## orthorhombic MgHfAl (Pmmn)
r²SCAN results
magnetization M: 0.00 μB per atom